Computed values

| Crystal | Case | Functional | Remark | Result |
|---|---|---|---|---|
| gaseous GeH2F⁻ | singlet, anion of: fluorogermyl radical | ωB97X-D3(BJ) | - | zero-point energy 0.392 eV |
| zinc-blende InAs | H interstitial defect | r2SCAN+rVV10 with HSE06 band edges | this method missed its lab check | highest stable charge 1 e; lowest stable charge 0.00 e |
| low-density amorphous InGaZnO4 (5.24 g/cm³) | O atom (bonded to 1 In and 2 Ga; 3.59 Å from the defect) at interstitial H (charge -1; as a hydroxyl; nearest metals Ga at 2.3 Å, Zn at 2.6 Å, Ga at 2.7 Å, Ga at 3.0 Å and In at 3.6 Å) | HSE06 on r2SCAN geometries | such values missed their lab check; a learned potential made the glass; metals trap two of the electrons, and in HSE06 such forms are almost never as stable as charge +1 | quadrupole coupling C_Q of ¹⁷O 5.15 MHz |
| Mo deposition on an Mo(110) substrate by thermal ALD with sequential exposures to Mo(CO)6 and then CH3CH(CH3)OH | doses: 10 Pa for 2 s then 100 Pa for 10 s, with 5 s purges | a mean-field microkinetic model on r2SCAN+rVV10//rev-vdW-DF2 (worse than guessing on published processes) | this model missed its lab check; the model has no sink for the precursor's carbon, so any that stays limits growth; saturation is unsure, as dense layers rebuild the surface; unlimited, CVD-like growth from an endless supply of gas, with solid C favoured | net Mo growth per cycle (200 °C) 2.5 atoms/nm²; net Mo growth per cycle (300 °C) 440 atoms/nm² |